Simulation summary

bare Mo(110) surface, acetic acid adsorbed, slab cell with a surface area of 1.12 nm² by transition-state theory on rev-vdW-DF2//r²SCAN+rVV10 (remark: this method missed its lab check on desorption; the adsorbed molecule has a nearly broken bond) → Arrhenius desorption activation energy of the intact molecule at 250 °C 1.65 eV, log10 of the rate coefficient for molecular desorption in s⁻¹ at 150 °C -1.0, log10 of the rate coefficient for molecular desorption in s⁻¹ at 250 °C 2.8, log10 of the rate coefficient for molecular desorption in s⁻¹ at 350 °C 5.3, log10 of the rate coefficient for molecular desorption in s⁻¹ at 450 °C 7.1
low quartz (SiO2), N in an interstitial position, spin-polarized, total moment 1 μB at charge state -2 and 0 μB at charge state -3, not the lowest-energy structure but a metastable one at charge state -3 by DD-r²SCAN (remark: one charge is never the lowest (negative U); an unsure charge correction; one vibration describes it poorly; such barriers missed their lab check, and real ones can be far lower) → classical e⁻ capture barrier (CCD curve crossing, q_initial = -2) 0.04 eV, Marcus barrier for conduction-band electron capture by the -2 charge state 0.02 eV
Sr-substituted anatase TiO2 with 2 Sr on the Ti sublattice and 2 vacancies on the O sublattice per 8 f.u., space group P-1, lowest-energy configuration sampled, fully relaxed at zero pressure by r²SCAN+rVV10 (remark: not checked against measurements; the anatase cell is probably only metastable; the anatase cell is partly reconstructed) → average length of the bonds to titanium 1.870 Å, ECoN(Ti) 4.5, average length of the bonds to strontium 2.474 Å, ECoN(Sr) 5.9
amorphous phase of In-Ga-Zn-O with 1:1:2 cation stoichiometry, In atom (with a share of the trapped electrons; neighbours O at 2.10, 2.20 and 2.21 Å; nearest metal In at 2.86 Å; 1.7 Å from the defect) at an O vacancy holding one H (charge -1; as H on metal; the missing O was bonded to 1 In, 1 Ga and 2 Zn; nearest metals In at 1.7 Å, In at 2.1 Å, Zn at 2.2 Å, Ga at 2.7 Å and Zn at 3.2 Å) by r2SCAN (remark: not checked against measurements; a learned potential made the glass; metals trap two of the electrons, and in HSE06 such forms are almost never as stable as charge +1; includes a lasting rearrangement of the glass; without the cell's charged background, about 0.2 eV higher per unit of positive charge; with the core hole its sign may differ) → initial-state ΔBE(In 1s) vs. the In mean in the defect-free film 0.35 eV, initial-state contribution to the In 1s binding energy shift, referenced to the same atom with no defect present 0.24 eV
HF on Co/Si-terminated CoSi(100) by detailed balance with unit sticking on rev-vdW-DF2 (remark: this method missed its lab check on binding energies) → desorption rate constant at 200 °C, log10(k/s⁻¹) 11.6, desorption rate constant at 300 °C, log10(k/s⁻¹) 12.0, desorption rate constant at 400 °C, log10(k/s⁻¹) 12.2
Al2O3(0001) (α phase, clean surface), C atom (bonded to H, C and S; C-C 1.36 Å, C-S 1.71 Å) of intact adsorbed thiophene, 0.73 nm⁻² coverage by HSE06 ΔSCF on r²SCAN+rVV10 geometries (remark: its lab check passed, but had no case like this) → C 1s binding energy (referenced to the vacuum level of the adsorbate-free surface, calibrated to one measured line) 290.84 eV
HCl adsorbed on hydroxylated rutile SnO2(110), with 4.7 terminal OH and 4.7 bridging OH per nm², intact molecule, surface coverage 0.78 nm^-2 by r²SCAN+rVV10 (remark: not checked against measurements; depends on the slab's thickness; at best metastable, as a reacted form is lower in r2SCAN+rVV10) → E_slab+ads − E_slab − E_ads,free -0.54 eV
wurtzite GaN [P63mc], S on N's site next to interstitial F, charge 0 by r2SCAN (remark: such values missed their lab check) → initial-state ΔE_B(N 1s) w.r.t. perfect crystal (avg. of 2 atoms at r = 2.7 Å from defect center, lower-valued of 2 site types at this r) -0.35 eV, average initial-state N 1s core-level shift (CLS, binding-energy scale) from pristine bulk for 2 atoms in the shell 2.7 Å from the defect center, higher in value of the shell's 2 environments -0.23 eV, initial-state N 1s core-level binding energy shift relative to the pristine crystal for an atom 3.6 Å from the defect center -0.46 eV, mean initial-state N 1s binding energy shift of 2 atoms at 4.1 Å from the defect centre, relative to the pristine crystal 0.13 eV
amorphous In-Ga-Zn oxide (In:Ga:Zn = 3:1:1), O atom (bonded to 1 In and 3 Zn; 3.16 Å from the defect) at interstitial H (charge -1; as a hydroxyl; nearest metals In at 2.5 Å, Zn at 2.7 Å, In at 2.7 Å, In at 2.8 Å and In at 3.1 Å) by r2SCAN (remark: such values missed their lab check; a learned potential made the glass; it may ionize in a larger cell; metals trap two of the electrons, and in HSE06 such forms are almost never as stable as charge +1; includes a lasting rearrangement of the glass) → ¹⁷O quadrupolar coupling constant C_Q -3.32 MHz, asymmetry parameter η of the electric field gradient tensor 0.81
two-atom system of uncharged B and Ag in free space, lowest state found, referenced to the free atoms by scalar-relativistic LDA (remark: not checked against measurements) → interaction energy at a separation of 0.125 Å 10709.2 eV, interaction energy at a separation of 0.15 Å 7775.0 eV, interaction energy at a separation of 0.2 Å 4598.5 eV, interaction energy at a separation of 0.25 Å 2918.2 eV, interaction energy at a separation of 0.3 Å 1917.1 eV, interaction energy at a separation of 0.35 Å 1303.9 eV
polycrystalline C11b MoSi2 interconnect line with no liner, trench depth = 2 × width, 295 K, diffuse wall scattering, grains as long as the line is wide by r²SCAN + a Boltzmann-Landauer line model (remark: not checked against measurements; some of the line model's inputs missed their lab checks; the grain boundaries' resistance may depend on the cell; the grain boundaries' resistance may not be converged) → size-dependent resistivity at a trench width of 8 nm 454 μΩ-cm, size-dependent resistivity at a trench width of 10 nm 366 μΩ-cm, size-dependent resistivity at a trench width of 15 nm 249 μΩ-cm, size-dependent resistivity at a trench width of 20 nm 191 μΩ-cm, size-dependent resistivity at a trench width of 50 nm 85.5 μΩ-cm
the aqueous cleavage of the Si-C bond of Si(OH)3-C2H5 (a cluster model of a low-k film, as made or after a plasma) by water, 3 further explicit waters, in pure water, dissociative path by r²SCAN-D4/SMD//B3LYP-D4 (remark: this method missed its lab check) → ΔG‡(25 °C, largest rise from reactants or any earlier minimum) 178.0 kJ/mol, log10 of the per-bond transition state theory rate in s⁻¹ at 25 °C in pure H2O -18.4
bare W(110) surface, Mo(CO)6 adsorbed on a full inhibitor layer of 1,3-dimethylimidazol-2-ylidene (bound by IMe → C5H7N2* + ½ H2; 3.4 per nm²), less one molecule per cell,, slab cell with a surface area of 1.48 nm² by transition-state theory on r²SCAN+rVV10 (remark: not checked against measurements; the adsorbed molecule has taken so much charge that it has all but reacted; with estimated vibrations) → Arrhenius desorption activation energy of the intact molecule at 250 °C 4.57 eV, log10 of the attempt frequency for molecular desorption in s⁻¹ at 250 °C 19.5, log10 of the rate coefficient for molecular desorption in s⁻¹ at 150 °C -34.9, log10 of the rate coefficient for molecular desorption in s⁻¹ at 250 °C -24.5, log10 of the rate coefficient for molecular desorption in s⁻¹ at 350 °C -17.5
InGaZnO4 in the amorphous state, In atom (bonded to 5 O; 3.46 Å from the defect) at interstitial H (charge +1; as a hydroxyl; nearest metals Ga at 2.4 Å, Zn at 2.5 Å, In at 2.7 Å, Ga at 2.8 Å and In at 3.1 Å) by HSE06 on r²SCAN geometries (remark: such values missed their lab check, which had only other elements; a learned potential made the glass) → QCC C_Q for In-115 302 MHz
two-atom system of uncharged Te and Pt in free space, lowest state found, referenced to the free atoms by scalar-relativistic r²SCAN (remark: not checked against measurements) → interaction energy at a separation of 0.9 Å 515.0 eV, interaction energy at a separation of 1 Å 325.7 eV, interaction energy at a separation of 1.1 Å 208.7 eV
Cl/RuAl(100) (adatom, Al-terminated surface, preadsorbed O at 20.5 nm⁻²), lateral cell area: 1.07 nm² by rev-vdW-DF2 (remark: this method missed its lab check on clean surfaces; the surface itself rearranges; the layer rearranges into a lower form than its reference; may include a further rebuilding of the surface) → chemisorption or physisorption energy (negative if bound) -3.52 eV, change in adsorption energy relative to the clean surface (positive = weaker binding) 0.69 eV
halite-type GaN with scandium replacing 25% of the host cations, cell and ions relaxed to zero stress, single Ga36Sc12N48 SQS cell by HSE06 on r²SCAN+rVV10 geometries (remark: not checked against measurements) → VBO vs. wurtzite phase, anion-site alignment 0.47 eV, LUMO level relative to the wurtzite phase's LUMO, aligned at the anions -0.17 eV
H2 adsorbed on Al-terminated θ-CuAl2(001) precovered with 9.6 Cl per nm², 1.46 nm² cell by r²SCAN+rVV10//rev-vdW-DF2 (remark: the same calculation in rev-vdW-DF2 missed its lab check on clean surfaces; the surface itself rearranges; the layer has a lower arrangement that the search missed; may include a further rebuilding of the surface) → chemisorption or physisorption energy (negative if bound) -0.08 eV, change in adsorption energy relative to the clean surface (positive = weaker binding) -0.04 eV
w-GaN with 4.17% P on the anion sublattice, Ga48P2N46 cell at its equilibrium lattice parameters by PBEsol (remark: not checked against measurements) → c-axis longitudinal speed of sound under open-circuit conditions 7.87 km/s
NiAl(110) (clean surface), C atom (bonded to 3 H and Al) of intact adsorbed AlMeCl2, 1.08 nm⁻² coverage by r²SCAN on r²SCAN+rVV10 geometries → ground-state QTAIM charge of C -0.72 e, Bader charge on C in the core-hole state, including the charge of the hole -1.37 e, increase in the adsorbate's Bader electron population with the core hole (an overestimate of the charge transfer) 0.43
Ru(0001), with a quarter layer of O in hcp hollows (2×2), F atom (in F3S, which has no bond to the surface; bonded to S; one of 3 alike) of reacted SF6 (split into F3S (with no bond to the surface) and 3 × F (on Ru)), coverage 0.99 per nm² by r²SCAN ΔSCF on r²SCAN+rVV10 geometries (remark: not checked against measurements; other products may be lower; a charge-transfer final state, so the main line may lie higher) → F 1s XPS chemical shift referenced to F bonded to S in the free SF6 molecule after addition of the adsorbate-free surface's work function -2.61 eV, final-state term of ΔBE(F 1s) vs. F bonded to S in gas-phase SF6, after adding the work function Φ of the adsorbate-free surface -2.79 eV
beta-Si3N4, Ga on the Si site, μ_tot(q = 0) = 1 μB, μ_tot(q = -1) = 0 μB by DD-r²SCAN + one-dimensional multiphonon theory with HSE06 coupling (remark: from an extrapolated curve; near or past the s-wave limit, so it only shows fast capture; such values missed their lab check badly, and real capture can be far faster) → hole-capture cross section of the -1 charge state at 300 K, direct multiphonon process 1.1e-13 cm²
wurtzite GaN co-doped with Zn (8.33% of cation sites) and Ge (8.33% of cation sites), cell and ions relaxed to zero stress, single Ga40Zn4Ge4N48 SQS cell by LDA (remark: not checked against measurements) → low-frequency dielectric constant for E ⊥ c, clamped cell 10.06, static k value along c at fixed strain 11.19
Al:ZrO2 in the antipolar Pbca phase, 18.8 cation% Al, with compensating V_O on 4.69% of O sites, cell and ions relaxed to zero stress, single Zr26Al6O61 SQS cell by PBEsol (remark: not checked against measurements) → shortest edge length of the pseudo-cubic unit cell 4.992 Å, intermediate pseudo-cubic cell parameter 5.027 Å, longest pseudocubic lattice parameter 5.155 Å